The ligand transfer Cl* + HI → I* + HCl, which hands I to a top Mg atom (originally bonded to 5 Cl) on (10-14)-oriented MgCl2 surface (1.56 nm² surface cell) was studied in r²SCAN+rVV10 (remark: the saddle may be that of another motion), where its zero-point correction to the activation barrier (from the adsorbed state) equals 0.02 eV and its zero-point correction to the transition-state energy (relative to the separated reactants) equals 0.04 eV.

the decomposition of surface-bound CHCCCHO to surface-bound CHCCCH and oxygen adatom on Ir(100) was studied in optB88-vdW//rev-vdW-DF2 (remark: not checked against measurements), where its reaction energy (each species adsorbed separately) equals -0.39 eV.

Within binary-encounter-Bethe (BEB) theory on G0W0 levels//ωB97X-D3(BJ), gaseous LaCl2(NiPr2) (name: dichloro(diisopropylamido)lanthanum) (remark: not checked against measurements) is found to have a total electron-impact ionization cross section at 70 eV of 32.6 Å², a total electron-impact ionization cross section at 100 eV of 31.3 Å², a total electron-impact ionization cross section at 200 eV of 24.4 Å², a total electron-impact ionization cross section at 500 eV of 14.1 Å² and a total electron-impact ionization cross section at 1000 eV of 8.46 Å².

the H3O⁺-assisted cleavage of the Si–N bond of SiH(OH)2-NHSiH3 (a Si3N4 model cluster) by HF in water (3 extra explicit H2O, [preassociated etchant] = 1 M, associative mechanism) was studied in ωB97M-V/C-PCM//B3LYP-D4 (remark: this method missed its lab check; ωB97M-V's Si-N barriers are far below those from measured etch rates), where its Gibbs energy barrier at 25 °C (largest rise from the reactants or any minimum reached first) equals 17.7 kJ/mol and its log10 of the Eyring rate per bond in s⁻¹ (25 °C, 1 mol/L of preassociated etchant) equals 9.7.

A surface Pd atom (bonded to H and 9 Pd, and to Ge of the adsorbate; 0.1 Å above the adsorbate-free surface's top heavy atom; one of 3 alike) beside reacted GeH4 (split into GeH (on Pd) and 3 × H (on Pd)) on bare Pd(111) (coverage 0.95 per nm²) was studied in PBEsol ΔSCF on r²SCAN+rVV10 geometries (remark: its lab check passed, but had no case like this; other products may be lower), where its core-level Pd 3d5/2 binding energy (from the Fermi level, calibrated to one measured line) equals 335.82 eV and its core-level Pd 3d5/2 binding-energy shift (relative to the substrate's own line) equals 0.73 eV.

Within ωB97X-D3(BJ), the oxidative addition reaction RhCl(CO) + Cl2 → RhCl3(CO) in the gas phase is found to have a Hirshfeld charge on the Rh in the first reactant of 0.40 e, a Cl-Cl distance (reacting bond in the second reactant) of 1.98 Å, a Cl-Cl Mayer bond order (reacting bond in the second reactant) of 1.10 and a Hirshfeld charge on the Cl at the reaction site in the second reactant of 0 e.

Within HSE06 on r²SCAN geometries, an O atom (bonded to 3 In and 1 Ga; to 2 In and 1 Ga without the defect; 3.50 Å from the defect) at an O vacancy holding two H (charge 0; as two H on metals; the missing O was bonded to 3 In and 1 Ga; nearest metals In at 2.1 Å, Ga at 2.2 Å, In at 2.3 Å, In at 2.4 Å and In at 3.3 Å) in amorphous In-Ga-O with In:Ga = 3:1 (remark: such values missed their lab check; a learned potential made the glass) is found to have a quadrupole coupling C_Q of ¹⁷O of -3.77 MHz.

Within RPBE-D3//r²SCAN+rVV10, BCl3 on GaN(10-10) with every surface Ga bonded to one F and every surface N bonded to one H (coverage 1.01 per nm², reacted: split into BFCl2 (with F from the surface, unbound) and Cl (on Ga), 1 B-Cl bond opened) (remark: not checked against measurements; other products may be lower) is found to have a reactive adsorption energy from the gas (negative if exothermic) of -1.22 eV.

A carbon interstitial defect paired with a substitutional antimony impurity in elemental silicon (Si) (net magnetization 1 μB (q = 0), 0 μB (q = -1)) was studied in HSE06 (remark: such values missed their lab check), where its relaxation energy (charge 0, from the geometry of charge -1) equals 0.19 eV, its Huang Rhys factor (charge 0, from the geometry of charge -1) equals 16, its effective phonon energy (charge 0, along the 0/-1 configuration coordinate) equals 12 meV, its relaxation energy (charge -1, from the geometry of charge 0) equals 0.18 eV, its Huang Rhys factor (charge -1, from the geometry of charge 0) equals 12 and its effective phonon energy (charge -1, along the 0/-1 configuration coordinate) equals 15 meV.

Within HSE06 on r²SCAN geometries, an In atom (with a share of the trapped electrons; neighbours O at 2.11, 2.15, 2.17 and 2.23 Å; nearest metal In at 2.93 Å; 2.76 Å from the defect) at interstitial H (charge -1; as a hydroxyl; nearest metals In at 2.5 Å, In at 2.7 Å, In at 2.8 Å, Ga at 2.8 Å and Ga at 2.9 Å) in amorphous In-Ga-Zn oxide (In:Ga:Zn = 10:1:1) (remark: such values missed their lab check, which had only other elements; a learned potential made the glass; it may ionize in a larger cell; metals trap two of the electrons, and in HSE06 such forms are almost never as stable as charge +1) is found to have a quadrupole coupling C_Q of ¹¹⁵In of -161 MHz and a field-gradient asymmetry η of 0.82.

An O atom (bonded to 3 Ga at 1.85 to 1.98 Å) in amorphous Ga-Zn-O with Ga:Zn = 2:1 (no defects, quench #7) was studied in r²SCAN (remark: such values missed their lab check; a learned potential made the glass), where its quadrupole coupling C_Q of ¹⁷O equals 5.70 MHz and its field-gradient asymmetry η equals 0.42.

A manganese substitutional on zinc in zinc monoxide (ZnO) (charge 0, spin 5/2, about C3v symmetry, nucleus: O with 4 Zn at 1.97 to 1.98 Å, 4.97 Å from the atom with the most spin, mean of 9 alike) was studied in HSE06, where its principal ¹⁷O hyperfine value (smallest in size) equals -0.29 MHz, its principal ¹⁷O hyperfine value (middle in size) equals -0.31 MHz, its principal ¹⁷O hyperfine value (largest in size) equals -0.62 MHz and its core-polarization part of the isotropic ¹⁷O hyperfine coupling equals 0.02 MHz.

A C atom (bonded to 3 H and Al) of intact adsorbed AlMe2(OiPr) on uncovered, distorted (100) face of TaN in its cubic phase (coverage = 0.65/nm2) was studied in RPBE ΔSCF on r²SCAN+rVV10 geometries (remark: not checked against measurements; the thin slab distorts; the surface is metastable, as it has a lower form; the slab is probably too thin, so it may be 0.4 eV off; the hole is probably overscreened in this small cell), where its core-level C 1s binding-energy shift (relative to C bonded to 3 H and Al in gaseous AlMe2(OiPr), after adding the adsorbate-free surface's work function) equals -1.59 eV.

Within r²SCAN, F on As's site in InAl3As4 (space group P-43m) (an ordered alloy) is found to have a distance from the F atom to its nearest neighbour, Al (charge -2) of 1.71 Å and a displacement of the F atom from the lattice site (charge -2) of 1.23 Å.

Within DD-r²SCAN, a carbon substitutional on oxygen in hexagonal lanthanum sesquioxide (space group P-3m1, #164) (net magnetization 2 μB (q = +2), 1 μB (q = +1)) (remark: one charge is never the lowest (negative U); such barriers missed their lab check, and real ones can be far lower) is found to have a classical capture barrier from the configuration-coordinate curves (electron capture at charge +2) of 0.58 eV and a Marcus capture barrier (electron capture at charge +2) of 0.50 eV.

Ni (space group Fm-3m) (in tension along [100], other stresses relaxed) was studied in PBEsol, where its transverse strain (along [010], at 1% tensile strain) equals -0.4 %, its transverse strain (along [010], at 2.5% tensile strain) equals -0.9 %, its transverse strain (along [010], at 5% tensile strain) equals -1.6 %, its transverse strain (along [010], at 7.5% tensile strain) equals -2.2 %, its transverse strain (along [010], at 10% tensile strain) equals -2.8 % and its transverse strain (along [010], at 12.5% tensile strain) equals -3.3 %.

Within PBEsol (partly with r²SCAN force constants) + T-matrix and Boltzmann transport, C on O's site in rutile SnO2 (space group P42/mnm) (charge -1, 1 unpaired electron, no free-carrier scattering, averaged over directions) (remark: the same calculation in r2SCAN missed its lab check on dopants that give free carriers; the defect's scattering is probably a little low; leaves out scattering by the defect's spin or reorientation) is found to have a lattice thermal conductivity at 300 K (1e17 defects/cm³) of 38.4 W/(m K), a lattice thermal conductivity at 300 K (1e18 defects/cm³) of 38.3 W/(m K), a lattice thermal conductivity at 300 K (1e19 defects/cm³) of 37.9 W/(m K), a lattice thermal conductivity at 300 K (1e20 defects/cm³) of 34.5 W/(m K) and a lattice thermal conductivity at 300 K (1e21 defects/cm³) of 22.0 W/(m K).

Within r²SCAN+rVV10//rev-vdW-DF2, the reaction Ru(Me-amd)2(CO)2* + O* → Ru(CH3NC(CH3)NCH2)(Me-amd)(CO)2* + OH* on Ru(0001) precovered with 7.5 O per nm² (1.59 nm² cell, Me-amd: N,N'-dimethylacetamidinate) (remark: the same calculation in rev-vdW-DF2 missed its lab check on clean surfaces' barriers; the clean surface was searched harder than the layer; the clean surface's cell may differ in width) is found to have an energy of the transition state less that on the clean surface, both relative to the gas of 2.29 eV.

In at the coincidence interface of Cu(001) with TiN(001) (most stable site, one solute atom per 0.83 nm², matched at 13:9 surface cells, rotated by 33.7°, TiN strained by 1.5% and 1.5%) was studied in r²SCAN (remark: an idealized interface, with no sites tried inside the TiN), where its shortest In-Cu distance from the solute equals 2.59 Å, its Bader charge of the In solute equals 0.47 e and its Voronoi volume of the In solute equals 14.7 Å³.

Within CCSD(T)//ωB97X-D3(BJ), the gas-phase ion-pair formation e⁻ + GeCl3(OEt) → GeCl3⁻ + OEt⁺ (rearranged) + e⁻ (remark: not checked against measurements) is found to have a thermochemical threshold energy at 0 K of 6.32 eV.

A titanium substitutional on hafnium paired with a magnesium substitutional on hafnium in m-hafnium(IV) oxide (charge -1, spin 1/2, about C1 symmetry, nucleus: O with 1 Mg at 2.16 Å and 2 Hf at 2.17 to 2.23 Å, with the most spin) was studied in HSE06 (remark: this charge is never the stable one), where its net p spin on the atom (in its PAW sphere) equals 0.676 electrons.

Within HSE06 on r²SCAN geometries, an In atom (bonded to 5 O; 3.14 Å from the defect) at an O vacancy holding one H (charge +1; as H on metal; the missing O was bonded to 2 In, 1 Ga and 1 Zn; nearest metals Ga at 1.8 Å, Zn at 2.3 Å, In at 2.6 Å, In at 2.9 Å and In at 3.1 Å) in amorphous In-Ga-Zn oxide (In:Ga:Zn = 3:1:1) (remark: such values missed their lab check, which had only other elements; a learned potential made the glass) is found to have a quadrupole coupling C_Q of ¹¹⁵In of 348 MHz.

Within optB88-vdW//rev-vdW-DF2, BH3* → BH2* + H* on Rh(211) at an hfac precoverage of 1.7 nm⁻² (1.78 nm² cell, hfac: hexafluoroacetylacetonate) (remark: the same calculation in rev-vdW-DF2 missed its lab check on clean surfaces' barriers; the layer has a lower arrangement that the search missed; the search may have missed a lower arrangement of the layer) is found to have an activation barrier from the adsorbed reactant of 0.23 eV and a reverse activation barrier from the separately adsorbed products of 0.50 eV.

Within ωB97M-V//ωB97X-D3(BJ), the entrance-channel complex of the gas-phase HfH3F + BH3 → HfH4 + BH2F exchange reaction (total electron spin 0) (remark: not checked against measurements) is found to have an enthalpy at 298 K relative to the separated reactants of -227.5 kJ/mol.

Within r²SCAN, the bound P–vacancy pair, with the vacancy on the C site, in tungsten monocarbide (WC) (space group P-6m2, #187) (remark: not checked against measurements; the small cell strains the interstitial, raising its energy) is found to have a log10 of the vacancies per host atom needed to trap half of the P (100 °C) of -100.0, a log10 of the vacancies per host atom needed to trap half of the P (400 °C) of -55.2 and a log10 of the vacancies per host atom needed to trap half of the P (800 °C) of -34.4.

An O atom (bonded to 4 Zn; 3.66 Å from the defect) at interstitial H (charge -1; as a hydroxyl; nearest metals Zn at 2.5 Å, Zn at 2.6 Å, Ga at 2.7 Å, In at 2.7 Å and In at 2.8 Å) in amorphous In-Ga-Zn oxide (In:Ga:Zn = 5:1:6) was studied in r²SCAN (remark: such values missed their lab check; a learned potential made the glass; it may ionize in a larger cell; metals trap two of the electrons, and in HSE06 such forms are almost never as stable as charge +1; includes a lasting rearrangement of the glass), where its quadrupole coupling C_Q of ¹⁷O equals 1.49 MHz and its field-gradient asymmetry η equals 0.84.

the reaction Mo(N(CH3)2)4(NH)* + H* → Mo(N(CH3)2)3(NH)* + HN(CH3)2* on Mo/N-terminated β-Mo2N(001) was studied in RPBE//rev-vdW-DF2 (remark: this method puts whole depositions too far uphill), where its reaction energy (each species adsorbed separately) equals -1.49 eV.

Within r²SCAN on HSE06 geometries, an iron substitutional on gallium paired with a chlorine substitutional on oxygen in β-gallium sesquioxide (charge +1, spin 5/2, on the O site with 3 Ga at a mean 1.91 Å and the Ga site with 6 O at a mean 2.00 Å, about C1 symmetry, nucleus: O with 3 Ga at 1.88 to 2.04 Å and 1 Fe at 2.13 Å, 2.13 Å from the atom with the most spin) (remark: in a test radical the isotropic part was over 25% off the all-electron value) is found to have an isotropic ¹⁷O hyperfine coupling a of -11.0 MHz and an axial ¹⁷O hyperfine coupling b (A∥ = a + 2b) of -2.61 MHz.

Within LAK on r²SCAN geometries, a Ga atom (neighbours O at 1.80, 1.81, 2.03 and 2.03 Å; nearest metal Ga at 2.76 Å; 2.16 Å from the defect) at an O vacancy (charge +2; the missing O was bonded to 3 Ga; nearest metals Ga at 2.2 Å, Ga at 2.3 Å, Ga at 2.3 Å, Ga at 3.4 Å and In at 3.4 Å) in amorphous In-Ga-O with In:Ga = 1:5 (remark: such values missed their lab check; a learned potential made the glass) is found to have a quadrupole coupling C_Q of ⁷¹Ga of -45.1 MHz and a field-gradient asymmetry η of 0.55.

A surface Ta atom (bonded to 14 Ta, and to N of the adsorbate; 2.2 Å below the adsorbate-free surface's top heavy atom) beside adsorbed atomic N on clean (110) surface of tantalum (coverage = 0.81/nm2) was studied in RPBE ΔSCF on r²SCAN+rVV10 geometries, where its core-level Ta 4f7/2 binding energy (from the Fermi level, calibrated to one measured line) equals 21.99 eV and its core-level Ta 4f7/2 binding-energy shift (relative to the substrate's own line) equals 0.42 eV.

Within r²SCAN + one-dimensional multiphonon theory with HSE06 coupling, an aluminum substitutional on yttrium in bixbyite yttrium sesquioxide (Y site with 6 O ligands, mean bond length 2.28 Å, net spin moment 1 μB when the charge is +1 and 0 μB when it is 0) (remark: the host also self-traps holes; from an extrapolated curve; such values missed their lab check badly, and real capture can be far faster) is found to have a direct multiphonon capture cross-section at 300 K (hole capture at charge 0) of 1.6e-16 cm².

Within RPBE, rhenium diffusing along a symmetric Σ3 (112)[1-10] tilt grain boundary in BCC molybdenum (remark: the same calculation in r2SCAN missed its lab check) is found to have a migration barrier of the pair of substitutional Re and a vacancy on Mo sites (along [1-10]) of 1.48 eV and a migration barrier of the pair of substitutional Re and a vacancy on Mo sites (along [11-1]) of 1.30 eV.